DFT results

trisilylamine adsorbed on Si(100)-(2×1), with one F on each dimer atom, coverage 0.85 per nm², intact
functional: HSE06-D3//r2SCAN+rVV10
remark: not checked against measurements; at best metastable, as a reacted form is lower in r2SCAN+rVV10
adsorption energy (negative if bound): -0.56 eV

amorphous In-Ga mixed oxide with a molar In-to-Ga ratio of 1:2, In atom (bonded to 5 O; 3.62 Å from the defect) at an O vacancy with one H 4.3 Å away (charge +1; as H on metal; the missing O was bonded to 1 In and 2 Ga; the metals nearest to the vacant site are Ga at 1.9 Å, In at 2.0 Å, Ga at 2.3 Å, In at 2.9 Å and Ga at 3.5 Å)
functional: LAK on r2SCAN geometries
remark: such values missed their lab check, which had only other elements; a learned potential made the glass; the sign means little, as η is near 1
quadrupole coupling C_Q of ¹¹⁵In: 113 MHz

Pt in Fm-3m, No. 225, W on Pt's site at the 1/2⟨110⟩ 60° dislocation, Burgers vector 1/2⟨110⟩, line along ⟨110⟩, glide plane (111), one defect per 8.3 Å of line
functional: DFT-PBEsol
distance from W to its nearest atom (at the core): 2.66 Å
Löwdin charge of W (at the core): 0.28 e
distance of its best site from the core's centre: 4.8 Å
excess Voronoi volume of its best site in the clean core: 2.7 %

3C-SiC in F-43m, V migration by the interstitial mechanism, path: the lowest for long-range travel, charge +2
functional: DFT-HSE06
remark: a change of spin could lower the barrier; a rival form or path lies close; not checked against measurements
migration volume (positive if pressure raises the barrier): 2.3 Å³
slope of the migration barrier with tensile biaxial strain in the (001) plane (minimum over orientations): -115 meV/%
slope of the migration barrier with tensile biaxial strain in the (001) plane (maximum over orientations): 16 meV/%
slope of the migration barrier with tensile strain under uniaxial stress along [110] (minimum over orientations): -144 meV/%
slope of the migration barrier with tensile strain under uniaxial stress along [110] (maximum over orientations): 108 meV/%

wet-etch step in which aqueous OH⁻ breaks the Si-Ge bond of the SiGe cluster model SiH2(GeH3)-GeH3, no further explicit waters, etchant at 1 mol/L, associative path
functional: ωB97M-V/C-PCM//B3LYP-D4
remark: this method missed its lab check; with so few waters the barrier may be far off; ωB97M-V's barriers for Ge and SiGe are far above those from measured etch rates
Gibbs energy barrier at 25 °C (largest rise from the reactants or any minimum reached first): 28.0 kJ/mol
log10 of the Eyring rate per bond in s⁻¹ (25 °C, 1 mol/L of etchant): 7.9

the aqueous cleavage of the Si-H bond of SiH(SiH3)2-H (a cluster model of silicon) by HF, 1 further explicit water, etchant at 1 mol/L, direct path with no adduct
functional: ωB97M-V/SMD//B3LYP-D4
remark: this method missed its lab check
electronic energy of the reactant complex relative to the separated reactants: -12.3 kJ/mol
electronic energy of the transition state relative to the separated reactants (Si-F forms, Si-H breaks and H transfer): 105.8 kJ/mol
electronic energy of the product complex relative to the separated reactants: -60.1 kJ/mol

decomposition of adsorbed SiH2Cl2 to adsorbed SiH2Cl and adsorbed Cl on silicon-terminated C54 TiSi2(111) with 5.9 preadsorbed iodine atoms per square nanometer, 1.36 nm² cell
functional: optB88-vdW//rev-vdW-DF2
remark: the same calculation in rev-vdW-DF2 missed its lab check on clean surfaces' barriers; the layer has a lower arrangement that the search missed; the surface itself rearranges; counts from the reactant's rearranged layer; the saddle is mainly another motion than the bond's breaking; it binds differently on the clean surface; the clean surface's value is doubtful
energy of the transition state less that on the clean surface, both relative to the gas: 1.17 eV

P-4m2 InAlP2 doped with 6.8×10^20 cm^-3 S on P sites (3.12% substitution), ordered alloy, periodic array of neutral dopants, at the undoped r2SCAN lattice, no spin-orbit coupling
functional: TASK on r2SCAN geometries
remark: not checked against measurements; the band is ill-defined at some k-points
band velocity relative to the undoped band's (corrected for the array's band folding, at the Fermi surface): 1.03
spectral weight kept by the unfolded band (at the Fermi surface): 89 %
share of the band on S (at the Fermi surface): 3.7 %
share of the band on the replaced atom before doping (at the Fermi surface): 1.3 %

surface step AlH(CH3)2Cl* + Cu* → Al(CH3)2Cl* + CuH* on the Al/Cu-terminated (101) surface of θ-CuAl2
functional: rev-vdW-DF2
remark: this method puts whole depositions too far uphill; a bond is so stretched that an adsorbate may be little more than its pieces
reaction energy (each species adsorbed separately): -0.05 eV

CH3CH(CH3)OH(ads) → CH3CH(CH3)O(ads) + H(ads) on Rh(111) at a PF3 precoverage of 3.0 nm⁻², 1.01 nm² cell
functional: harmonic transition-state theory on r2SCAN+rVV10//rev-vdW-DF2
remark: the same calculation in rev-vdW-DF2 missed its lab check on clean surfaces' barriers; the slab's lower magnetic state isn't used; may be too fast, as any rise to the separated fragments isn't counted
log10 of the forward rate constant in s⁻¹ (200 °C): 5.2
log10 of the forward rate constant in s⁻¹ (300 °C): 6.5
log10 of the forward rate constant in s⁻¹ (400 °C): 7.4

Ba-site co-substituted BaTiO3 perovskite (1 La + 1 Na, 8-f.u. cell), lowest arrangement found, stress-free, space group Cm, pseudocubic axes a ≤ b ≤ c, single domain at 0 K and fixed strain
functional: r2SCAN+rVV10 with PBEsol's Born charges and ε∞
remark: this method missed its lab check; functionals disagree over twofold along one direction; the cell is polar, so this may be a frozen ferroelectric's response; its force constants are noisier than usual
lowest principal static permittivity: 44.7
middle principal static permittivity: 92.2
highest principal static permittivity: 137

clean MgO(100) surface, etch step CF3I(g) → CF3 (on 2 Mg and 1 O) + I (on 2 Mg), with the surface's Mg-O parted (CF3I breaking its C-I bond), 1.41 nm² cell
functional: transition-state theory on rev-vdW-DF2//r2SCAN+rVV10
remark: not checked against measurements; a lower path may exist
log10 of the rate of crossing the barrier in s⁻¹ (from the gas at 1 Torr, per free site, 25 °C): -27.8
log10 of the rate of crossing the barrier in s⁻¹ (from the gas at 1 Torr, per free site, 250 °C): -15.3
log10 of the rate of crossing the barrier in s⁻¹ (from the gas at 1 Torr, per free site, 600 °C): -8.4
log10 of the rate constant of crossing the barrier in s⁻¹ (from the adsorbed state, 25 °C): -21.1
log10 of the rate constant of crossing the barrier in s⁻¹ (from the adsorbed state, 250 °C): -6.6
log10 of the rate constant of crossing the barrier in s⁻¹ (from the adsorbed state, 600 °C): 1.1

bare m-HfO2(-111) surface, S atom (bonded to 2 C, and to Hf of the surface) of intact adsorbed thiophene, coverage 0.76 per nm²
functional: PBEsol ΔSCF on r2SCAN+rVV10 geometries
remark: not checked against measurements
core-level S 2p3/2 binding-energy shift (relative to S bonded to 2 C in gaseous thiophene): -0.20 eV

(0001) surface of β-Si3N4 bearing 6.0 NH2 and 6.0 NH per square nanometer, band of the bend of NH bonded to two Si (2 modes per cell) at the reacting site before the step Ru(dmbd)(CO)3 → Ru(dmbd)(CO)2* + CO (dmbd = 2,3-dimethylbutadiene), 1.5 nm² cell
functional: r2SCAN+rVV10
remark: such values missed their lab check in r2SCAN+rVV10
harmonic wavenumber of the band's lowest mode: 1210 cm-1
harmonic wavenumber of the band's highest mode: 1227 cm-1
harmonic wavenumber (as seen by a field normal to the surface): 1226 cm-1
harmonic wavenumber (as seen by a field parallel to the surface): 1215 cm-1

the intermediate in the aqueous oxidation of the Si-Ge bond of SiH2-Ge on an edge of a ten-atom cage cut from silicon and capped with H, as on a (100) face, with Si elsewhere (a cluster model of SiGe) by HO2⁻, 3 further explicit waters, etchant at 1 mol/L, multistep oxidation; at this point: adduct
functional: ωB97M-V/SMD//B3LYP-D4
Si-Ge Wiberg bond order (bond to the leaving group): 0.42
intrinsic atomic orbital charge on the central Si: 0.69 e
intrinsic atomic orbital charge on the leaving Ge: -0.36 e
Si-O Wiberg bond order (new bond): 0.51

clean β2(2×4) reconstruction of InAs(001), reaction In(CH3)3(g) → In(CH3)2* + CH3* (dissociative adsorption) at the two atoms of one dimer (bare As and bare As), the dimer is a top one, 2.96 nm² cell
functional: transition-state theory on rev-vdW-DF2//r2SCAN+rVV10
remark: r2SCAN+rVV10 missed its lab check on barriers; a barrierless path may exist
log10 of the rate of crossing the barrier in s⁻¹ (from the gas at 1 Torr, per free site, 400 °C): -3.0
log10 of the rate of crossing the barrier in s⁻¹ (from the gas at 1 Torr, per free site, 550 °C): -2.3
log10 of the rate of crossing the barrier in s⁻¹ (from the gas at 1 Torr, per free site, 700 °C): -1.8
log10 of the rate constant of crossing the barrier in s⁻¹ (from the adsorbed state, 400 °C): 4.8
log10 of the rate constant of crossing the barrier in s⁻¹ (from the adsorbed state, 550 °C): 6.2
log10 of the rate constant of crossing the barrier in s⁻¹ (from the adsorbed state, 700 °C): 7.2